{"compound": "transition state in the aqueous cleavage of the Ge-Si bond of GeH(GeH3)2-SiH3 (a cluster model of SiGe) by HF", "system": "3 further explicit waters, etchant at 1 mol/L, direct path with no adduct; at this point: Ge-F forms, Ge-Si breaks and H transfer", "method": "ωB97M-V/SMD//B3LYP-D4", "Wiberg bond index of the Ge–Si bond to the leaving group": 0.46, "IAO partial charge of the central Ge [e]": 0.19, "intrinsic atomic orbital (IAO) charge of the departing silicon [e]": 0.60, "Wiberg bond order of the Ge–F bond being formed": 0.06}
{"compound": "first TS in the Ge-Si bond-breaking reaction of HF2⁻(aq) with the SiGe model cluster GeH2(OH)-SiH3", "system": "3 further explicit waters, etchant at 1 mol/L, direct path with no adduct; at this point: Ge-F forms and Ge-Si breaks", "method": "ωB97M-V/SMD//B3LYP-D4", "Wiberg bond index of the Ge–Si bond to the leaving group": 0.18, "IAO partial charge of the central Ge [e]": 1.18, "intrinsic atomic orbital (IAO) charge of the departing silicon [e]": -0.26, "Wiberg bond order of the Ge–F bond being formed": 0.54}
{"compound": "TS2 of the aqueous Ge(SiH3)(OH)2-SiH3 + F⁻ reaction (Ge–Si cleavage, cluster model of SiGe)", "system": "1 further explicit water, etchant at 1 mol/L, associative path; at this point: Ge-Si breaks", "method": "ωB97M-V/SMD//B3LYP-D4", "Wiberg bond index of the Ge–Si bond to the leaving group": 0.18, "IAO partial charge of the central Ge [e]": 1.31, "intrinsic atomic orbital (IAO) charge of the departing silicon [e]": -0.24}
{"compound": "first intermediate in the aqueous cleavage of the Ge-Si bond of Ge(OH)2F-SiH3 (a cluster model of SiGe) by F⁻", "system": "3 further explicit waters, etchant at 1 mol/L, associative path; at this point: adduct", "method": "ωB97M-V/SMD//B3LYP-D4", "Wiberg bond index of the Ge–Si bond to the leaving group": 0.91, "IAO partial charge of the central Ge [e]": 1.38, "intrinsic atomic orbital (IAO) charge of the departing silicon [e]": 0.41}
{"compound": "first intermediate in the aqueous cleavage of the Ge-Si bond of GeH2(OH)-SiH3 (a cluster model of SiGe) by F⁻", "system": "3 further explicit waters, etchant at 1 mol/L, associative path; at this point: adduct", "method": "ωB97M-V/SMD//B3LYP-D4", "Wiberg bond index of the Ge–Si bond to the leaving group": 0.97, "IAO partial charge of the central Ge [e]": 0.67, "intrinsic atomic orbital (IAO) charge of the departing silicon [e]": 0.40, "Wiberg bond index of the newly formed Ge–F bond": 0.24}
{"compound": "solute Ge(SiH3)2F-SiH3 in liquid H2O", "system": "before any attack on the bond shown by the dash", "method": "ωB97M-V/SMD//B3LYP-D4", "Wiberg bond index of the Ge–Si bond to the leaving group": 0.96, "IAO partial charge of the central Ge [e]": 0.37, "intrinsic atomic orbital (IAO) charge of the departing silicon [e]": 0.45, "E_HOMO [eV]": -9.621, "LUMO energy (may be a diffuse state) [eV]": 0.574}
{"compound": "first intermediate in the aqueous oxidation of the Ge-Si bond of Ge(SiH3)(OH)2-SiH3 (a cluster model of SiGe) by HOCl", "system": "3 further explicit waters, etchant at 1 mol/L, multistep oxidation; at this point: with the bond whole", "method": "ωB97M-V/SMD//B3LYP-D4", "Wiberg bond index of the Ge–Si bond to the leaving group": 0.56, "IAO partial charge of the central Ge [e]": 0.61, "intrinsic atomic orbital (IAO) charge of the departing silicon [e]": 0.77}
{"compound": "the second transition state in the aqueous oxidation of the Ge-Si bond of Ge(SiH3)(OH)2-SiH3 (a cluster model of SiGe) by H2O2 with HF", "system": "3 further explicit waters, etchant at 1 mol/L, its parts already together, multistep oxidation; at this point: Si-F forms and Ge-F breaks", "method": "ωB97M-V/SMD//B3LYP-D4", "Wiberg bond index of the Ge–Si bond to the leaving group": 0.94, "IAO partial charge of the central Ge [e]": 0.82, "intrinsic atomic orbital (IAO) charge of the departing silicon [e]": 0.53}
{"compound": "first transition state in the aqueous oxidation of the Ge-Si bond of Ge(SiH3)(OH)2-SiH3 (a cluster model of SiGe) by HO2⁻", "system": "2 further explicit waters, etchant at 1 mol/L, multistep oxidation; at this point: Ge-O forms", "method": "ωB97M-V/SMD//B3LYP-D4", "Wiberg bond index of the Ge–Si bond to the leaving group": 0.93, "IAO partial charge of the central Ge [e]": 0.86, "intrinsic atomic orbital (IAO) charge of the departing silicon [e]": 0.39, "Wiberg bond order of the Ge–O bond being formed": 0.10}
{"compound": "intermediate in the aqueous oxidation of the Ge-Si bond of GeH-Si at a corner of a ten-atom cage cut from silicon and capped with H, as on a (111) face, with Si elsewhere (a cluster model of SiGe) by HO2⁻", "system": "3 further explicit waters, etchant at 1 mol/L, multistep oxidation; at this point: with the bond whole", "method": "ωB97M-V/SMD//B3LYP-D4", "Wiberg bond index of the Ge–Si bond to the leaving group": 0.42, "IAO partial charge of the central Ge [e]": -0.36, "intrinsic atomic orbital (IAO) charge of the departing silicon [e]": 0.69}
{"compound": "transition state in the aqueous cleavage of the Ge-Si bond of GeH2(SiH3)-SiH3 (a cluster model of SiGe) by H3PO4", "system": "3 further explicit waters, etchant at 1 mol/L, direct path with no adduct; at this point: Ge-O forms, Ge-Si breaks and 3 H transfers", "method": "ωB97M-V/SMD//B3LYP-D4", "Wiberg bond index of the Ge–Si bond to the leaving group": 0.21, "IAO partial charge of the central Ge [e]": 0.53, "intrinsic atomic orbital (IAO) charge of the departing silicon [e]": -0.05, "Wiberg bond order of the Ge–O bond being formed": 0.50}
{"compound": "transition state in the aqueous cleavage of the Ge-Si bond of GeH3-SiH3 (a cluster model of SiGe) by HF", "system": "3 further explicit waters, etchant at 1 mol/L, direct path with no adduct; at this point: Ge-F forms, Ge-Si breaks and H transfer", "method": "ωB97M-V/SMD//B3LYP-D4", "Wiberg bond index of the Ge–Si bond to the leaving group": 0.17, "IAO partial charge of the central Ge [e]": 0.82, "intrinsic atomic orbital (IAO) charge of the departing silicon [e]": -0.12, "Wiberg bond order of the Ge–F bond being formed": 0.53}
{"compound": "first intermediate in the aqueous oxidation of the Ge-Si bond of Ge(SiH3)F2-SiH3 (a cluster model of SiGe) by peracetic acid", "system": "3 further explicit waters, etchant at 1 mol/L, multistep oxidation; at this point: with the bond whole", "method": "ωB97M-V/SMD//B3LYP-D4", "Wiberg bond index of the Ge–Si bond to the leaving group": 0.34, "IAO partial charge of the central Ge [e]": 0.62, "intrinsic atomic orbital (IAO) charge of the departing silicon [e]": 0.85}
{"compound": "the intermediate in the aqueous oxidation of the Ge-Si bond of Ge(SiH3)(OH)2-SiH3 (a cluster model of SiGe) by ClO⁻", "system": "3 further explicit waters, etchant at 1 mol/L, multistep oxidation; at this point: with the bond whole", "method": "ωB97M-V/SMD//B3LYP-D4", "Wiberg bond index of the Ge–Si bond to the leaving group": 0.85, "IAO partial charge of the central Ge [e]": 0.81, "intrinsic atomic orbital (IAO) charge of the departing silicon [e]": 0.51}
{"compound": "first intermediate in the aqueous cleavage of the Ge-Si bond of GeH3-SiH3 (a cluster model of SiGe) by F⁻", "system": "3 further explicit waters, etchant at 1 mol/L, direct path with no adduct; at this point: with the bond broken and a new group on the center", "method": "ωB97M-V/SMD//B3LYP-D4", "Wiberg bond index of the Ge–Si bond to the leaving group": 0.06, "IAO partial charge of the central Ge [e]": 0.83, "intrinsic atomic orbital (IAO) charge of the departing silicon [e]": -0.24, "Wiberg bond index of the newly formed Ge–F bond": 0.52}
{"compound": "the first transition state in the aqueous cleavage of the Ge-Si bond of Ge(OH)3-SiH3 (a cluster model of SiGe) by OH⁻", "system": "3 further explicit waters, etchant at 1 mol/L, associative path; at this point: Ge-O forms", "method": "ωB97M-V/SMD//B3LYP-D4", "Wiberg bond index of the Ge–Si bond to the leaving group": 0.92, "IAO partial charge of the central Ge [e]": 1.31, "intrinsic atomic orbital (IAO) charge of the departing silicon [e]": 0.42, "Wiberg bond order of the Ge–O bond being formed": 0.10}
{"compound": "intermediate IM2 in the Ge-Si bond-breaking reaction of HF2⁻(aq) with the SiGe model cluster Ge(SiH3)F2-SiH3", "system": "3 further explicit waters, etchant at 1 mol/L, associative path; at this point: adduct", "method": "ωB97M-V/SMD//B3LYP-D4", "Wiberg bond index of the Ge–Si bond to the leaving group": 0.94, "IAO partial charge of the central Ge [e]": 0.96, "intrinsic atomic orbital (IAO) charge of the departing silicon [e]": 0.44}
{"compound": "first intermediate (INT1) of the Ge(SiH3)F2-SiH3 + HF2⁻ reaction in water (Ge–Si bond cleavage, cluster model of SiGe)", "system": "3 further explicit waters, etchant at 1 mol/L, associative path; at this point: adduct", "method": "ωB97M-V/SMD//B3LYP-D4", "Wiberg bond index of the Ge–Si bond to the leaving group": 0.94, "IAO partial charge of the central Ge [e]": 0.93, "intrinsic atomic orbital (IAO) charge of the departing silicon [e]": 0.41, "Wiberg bond index of the newly formed Ge–O bond": 0.69}
{"compound": "first intermediate in the aqueous oxidation of the Ge-Si bond of GeH(SiH3)(OH)-SiH3 (a cluster model of SiGe) by H2O2", "system": "3 further explicit waters, etchant at 1 mol/L, multistep oxidation; at this point: with the bond whole", "method": "ωB97M-V/SMD//B3LYP-D4", "Wiberg bond index of the Ge–Si bond to the leaving group": 0.34, "IAO partial charge of the central Ge [e]": 0.12, "intrinsic atomic orbital (IAO) charge of the departing silicon [e]": 0.87}
{"compound": "first intermediate (INT1) of the Ge(SiH3)(OH)2-SiH3 + HF2⁻ reaction in water (Ge–Si bond cleavage, cluster model of SiGe)", "system": "no further explicit waters, etchant at 1 mol/L, associative path; at this point: adduct", "method": "ωB97M-V/SMD//B3LYP-D4", "Wiberg bond index of the Ge–Si bond to the leaving group": 0.93, "IAO partial charge of the central Ge [e]": 0.91, "intrinsic atomic orbital (IAO) charge of the departing silicon [e]": 0.41, "Wiberg bond index of the newly formed Ge–F bond": 0.37}
{"compound": "second transition state in the aqueous oxidation of the Ge-Si bond of Ge(GeH3)(SiH3)(OH)-SiH3 (a cluster model of SiGe) by peracetic acid", "system": "3 further explicit waters, etchant at 1 mol/L, multistep oxidation; at this point: H transfer", "method": "ωB97M-V/SMD//B3LYP-D4", "Wiberg bond index of the Ge–Si bond to the leaving group": 0.88, "IAO partial charge of the central Ge [e]": 0.28, "intrinsic atomic orbital (IAO) charge of the departing silicon [e]": 0.58}
{"compound": "the second transition state in the aqueous oxidation of the Ge-Si bond of GeH(OH)2-SiH3 (a cluster model of SiGe) by HO2⁻", "system": "3 further explicit waters, etchant at 1 mol/L, multistep oxidation; at this point: Ge-O forms, Ge-Si breaks and O-O breaks", "method": "ωB97M-V/SMD//B3LYP-D4", "Wiberg bond index of the Ge–Si bond to the leaving group": 0.39, "IAO partial charge of the central Ge [e]": 0.75, "intrinsic atomic orbital (IAO) charge of the departing silicon [e]": 0.84, "Wiberg bond order of the Ge–O bond being formed": 0.18}
{"compound": "the transition state in the aqueous cleavage of the Ge-Si bond of GeH(GeH3)(SiH3)-SiH3 (a cluster model of SiGe) by HF", "system": "3 further explicit waters, etchant at 1 mol/L, direct path with no adduct; at this point: Ge-F forms, Ge-Si breaks and 3 H transfers", "method": "ωB97M-V/SMD//B3LYP-D4", "Wiberg bond index of the Ge–Si bond to the leaving group": 0.12, "IAO partial charge of the central Ge [e]": 0.52, "intrinsic atomic orbital (IAO) charge of the departing silicon [e]": -0.09, "Wiberg bond order of the Ge–F bond being formed": 0.52}
{"compound": "second transition state in the aqueous oxidation of the Ge-Si bond of Ge(SiH3)(OH)2-SiH3 (a cluster model of SiGe) by peracetic acid", "system": "3 further explicit waters, etchant at 1 mol/L, multistep oxidation; at this point: Si-O forms and Ge-O breaks", "method": "ωB97M-V/SMD//B3LYP-D4", "Wiberg bond index of the Ge–Si bond to the leaving group": 0.91, "IAO partial charge of the central Ge [e]": 0.80, "intrinsic atomic orbital (IAO) charge of the departing silicon [e]": 0.50}
{"compound": "intermediate state in Ge-Si bond cleavage by HF(aq) in SiGe modeled as the cluster Ge(OH)2F-SiH3", "system": "3 further explicit waters, etchant at 1 mol/L, associative path; at this point: adduct", "method": "ωB97M-V/SMD//B3LYP-D4", "Wiberg bond index of the Ge–Si bond to the leaving group": 0.91, "IAO partial charge of the central Ge [e]": 1.38, "intrinsic atomic orbital (IAO) charge of the departing silicon [e]": 0.42}
{"compound": "second intermediate in the aqueous oxidation of the Ge-Si bond of Ge(SiH3)(OH)2-SiH3 (a cluster model of SiGe) by peracetic acid", "system": "3 further explicit waters, etchant at 1 mol/L, multistep oxidation; at this point: with the bond whole", "method": "ωB97M-V/SMD//B3LYP-D4", "Wiberg bond index of the Ge–Si bond to the leaving group": 0.79, "IAO partial charge of the central Ge [e]": 0.74, "intrinsic atomic orbital (IAO) charge of the departing silicon [e]": 0.62}
{"compound": "first intermediate in the aqueous cleavage of the Ge-Si bond of GeH(SiH3)F-SiH3 (a cluster model of SiGe) by water", "system": "3 further explicit waters, in pure water, associative path; at this point: adduct", "method": "ωB97M-V/SMD//B3LYP-D4", "Wiberg bond index of the Ge–Si bond to the leaving group": 0.97, "IAO partial charge of the central Ge [e]": 0.50, "intrinsic atomic orbital (IAO) charge of the departing silicon [e]": 0.43, "Wiberg bond index of the newly formed Ge–O bond": 0.17}
{"compound": "transition state in the aqueous oxidation of the Ge-Si bond of GeH2(SiH3)-SiH3 (a cluster model of SiGe) by H2O2 with HCl", "system": "3 further explicit waters, etchant at 1 mol/L, its parts already together, one-step oxidation; at this point: Ge-O forms, Si-O forms, Ge-Si breaks, O-O breaks and H transfer", "method": "ωB97M-V/SMD//B3LYP-D4", "Wiberg bond index of the Ge–Si bond to the leaving group": 0.76, "IAO partial charge of the central Ge [e]": 0.10, "intrinsic atomic orbital (IAO) charge of the departing silicon [e]": 0.56, "Wiberg bond order of the Ge–O bond being formed": 0.16}
{"compound": "first transition state in the aqueous oxidation of the Ge-Si bond of GeH2(SiH3)-SiH3 (a cluster model of SiGe) by HO2⁻", "system": "no further explicit waters, etchant at 1 mol/L, multistep oxidation; at this point: Si-O forms", "method": "ωB97M-V/SMD//B3LYP-D4", "Wiberg bond index of the Ge–Si bond to the leaving group": 1, "IAO partial charge of the central Ge [e]": 0.06, "intrinsic atomic orbital (IAO) charge of the departing silicon [e]": 0.45}
{"compound": "second intermediate in the aqueous oxidation of the Ge-Si bond of Ge(SiH3)F2-SiH3 (a cluster model of SiGe) by peracetic acid", "system": "3 further explicit waters, etchant at 1 mol/L, multistep oxidation; at this point: with the bond broken and nothing in its place", "method": "ωB97M-V/SMD//B3LYP-D4", "Wiberg bond index of the Ge–Si bond to the leaving group": 0.25, "IAO partial charge of the central Ge [e]": 0.59, "intrinsic atomic orbital (IAO) charge of the departing silicon [e]": 0.89}
{"compound": "first TS in the Ge-Si bond-breaking reaction of OH⁻(aq) with the SiGe model cluster GeH(SiH3)(OH)-SiH3", "system": "3 further explicit waters, etchant at 1 mol/L, associative path; at this point: Ge-O forms and H transfer", "method": "ωB97M-V/SMD//B3LYP-D4", "Wiberg bond index of the Ge–Si bond to the leaving group": 0.97, "IAO partial charge of the central Ge [e]": 0.48, "intrinsic atomic orbital (IAO) charge of the departing silicon [e]": 0.41, "Wiberg bond order of the Ge–O bond being formed": 0.18}
{"compound": "the second intermediate in the aqueous cleavage of the Ge-Si bond of GeF3-SiH3 (a cluster model of SiGe) by HF2⁻", "system": "3 further explicit waters, etchant at 1 mol/L, associative path; at this point: adduct", "method": "ωB97M-V/SMD//B3LYP-D4", "Wiberg bond index of the Ge–Si bond to the leaving group": 0.89, "IAO partial charge of the central Ge [e]": 1.48, "intrinsic atomic orbital (IAO) charge of the departing silicon [e]": 0.36}